Simulation summary

crystal, space group, case, theory, remark, result
ionizing collision of an electron with a free InH2(NH2) molecule producing InH(NH2) + H⁺ + 2e, -, -, ωB97M-V//ωB97X-D3(BJ), not checked against measurements, thermodynamic energy threshold E_thr at 0 K 16.55 eV
a-In–Ga–Zn–O with cation ratio In:Ga:Zn = 10:1:1, -, "Zn atom (bonded to 4 O; 2.74 Å from the defect) at an O vacancy (charge +2; the missing O was bonded to 3 In and 1 Zn; nearest metals In at 2.5 Å, In at 2.5 Å, In at 2.6 Å, Zn at 2.7 Å and In at 3.3 Å)", r²SCAN, such values missed their lab check; a learned potential made the glass, C_Q(⁶⁷Zn) 29.5 MHz; quadrupolar asymmetry parameter ηQ 0.62
the gas-phase dissociative electron attachment e⁻ + TeH(OSiMe3) → TeH⁻ + OSiMe3, -, -, ωB97M-V//ωB97X-D3(BJ), not checked against measurements, thermodynamic energy threshold E_thr at 0 K 0.61 eV
amorphous Si3N4 with 4.3 NH2 and 4.3 NH per nm², -, "reaction [C5H7O2]* + Ru(EtCp)(NC4H4) → EtCp* + [C5H7O2]Ru(NC4H4) (Ru(EtCp)(NC4H4) = (ethylcyclopentadienyl)(pyrrolyl)ruthenium) at a full inhibitor layer of acetylacetone (enol) (bound by Hacac + NH2* → C5H7O2* + NH3; 3.4 per nm²), 1.16 nm² cell, gas at 10 Pa", transition-state theory on optB88-vdW//r²SCAN+rVV10, "not checked against measurements; from a constrained structure, not a true saddle; its edge-sharing tetrahedra may be unusually reactive; one patch of a glass that a learned potential made; the final products' energy is unknown; the slab has a lower form; with estimated vibrations", "log10 of net reaction events per site per second at 150 °C, disregarding competing reactions -77.6; log10 of net reaction events per site per second at 250 °C, disregarding competing reactions -63.1; log10 of net reaction events per site per second at 350 °C, disregarding competing reactions -53.3"
bare TiN(100) surface, -, "reaction Mo(NtBu)2(NMe2)2 → Mo(NtBu)2(NMe2)* + NMe2* (Mo(NtBu)2(NMe2)2 = bis(tert-butylimido)bis(dimethylamido)molybdenum), 1.78 nm² cell, gas at 10 Pa", transition-state theory on rev-vdW-DF2//r²SCAN+rVV10, this method missed its lab check on sticking probabilities, "activation energy for reaction out of the adsorbed state from the Arrhenius equation at 250 °C 1.29 eV; decadic logarithm of the rate coefficient in s⁻¹ for reaction out of the adsorbed state at 250 °C 1.2; log10 of the reverse rate constant in s⁻¹ at 250 °C 0.8; log10 of the forward rate per site in s⁻¹ at 250 °C, ignoring the reverse reaction 1.2"
(0001) face of ruthenium with 25% of its hcp hollows filled by oxygen in a 2×2 superstructure, -, "C atom (bonded to H, 2 C and Hf; one of 5 alike) of intact adsorbed HfCp(NMe2)3, coverage 0.99 per nm²", r²SCAN on r²SCAN+rVV10 geometries, -, "Q_Bader of C (ground state) -0.13 e; Bader charge on C in the core-hole state, including the charge of the hole -1.30 e; ΔN_Bader of the adsorbate (core-hole state minus ground state, overestimates charge transfer) 0.58; range of initial-state C 1s core-level shifts among like atoms (max − min) 0.12 eV"
bare Mo(110), -, "reaction Mo(C6H6)2 → C12H11Mo* + H* (by C-H scission) at a full inhibitor layer of acetic acid (bound by AcOH → C2H3O* + O* + ½ H2; 3.9 per nm²), 1.54 nm² cell", optB88-vdW//r²SCAN+rVV10, not checked against measurements; the top may be a constrained point on the way into the layer, activation barrier relative to the adsorbed state 2.57 eV
wurtzite-structure AlN with 6.25% cation-site occupancy by zirconium and 2.08% charge-compensating metal-site vacancies, -, "(0001) film at +1% biaxial strain, one quasi-random Al44Zr3N48 cell", r²SCAN, not checked against measurements, vL along c at constant D 9.99 km s⁻¹
bare W(110), -, "reaction Hf(MeCp)2Me(OMe) → Hf(MeCp)2(OMe)* + Me* (Hf(MeCp)2Me(OMe) = methoxo(methyl)bis(methylcyclopentadienyl)hafnium) at a full inhibitor layer of bis(dimethylamino)dimethylsilane (bound by SiMe2(NMe2)2 → SiC4H12N* + C2H6N*; 1.3 per nm²), 1.48 nm² cell, gas at 10 Pa", transition-state theory on r²SCAN+rVV10, "not checked against measurements; a product has no bond to the surface, and might desorb; an unconfirmed saddle; the inhibitors move aside, over an unknown barrier; the product can fall back, so it assumes a further step that takes 1 s; with estimated vibrations", "log10 of net reaction events per site per second at 150 °C, disregarding competing reactions -22.5; log10 of net reaction events per site per second at 250 °C, disregarding competing reactions -21.5; log10 of net reaction events per site per second at 350 °C, disregarding competing reactions -20.8"
non-crystalline In-Zn oxide of metal composition In:Zn = 2:1, -, "In atom (bonded to 5 O; 2.84 Å from the defect) at an O vacancy holding one H (charge +1; as H on metal; the missing O was bonded to 3 In; nearest metals In at 2.0 Å, In at 2.1 Å, In at 2.8 Å, In at 3.3 Å and In at 3.7 Å)", LAK on r²SCAN geometries, "such values missed their lab check, which had only other elements; a learned potential made the glass", ¹¹⁵In C_Q 303 MHz
unsupported 5-cation-layer HfO2 (111) slab cleaved from the monoclinic P21/c phase, -, with 1 NH3 taken up on each face per 49 Å² cell, r²SCAN+rVV10, not checked against measurements, "average net cation charge from Bader analysis in cation layer 1 from the surface, mean of both surfaces 2.62 e; average net cation charge from Bader analysis in cation layer 2 from the surface, mean of both surfaces 2.65 e; average net cation charge from Bader analysis in cation layer 3 from the surface, mean of both surfaces 2.65 e"
BN, "F-43m, No. 216", "O substituting for N (ON), net spin 1 μB at charge 0 and 0 μB at charge -1", HSE, one charge is never the lowest (negative U), "configuration coordinate displacement ΔQ for the 0/-1 transition 2.01 amu^½ Å; max. atomic displacement, 0/-1 0.53 Å"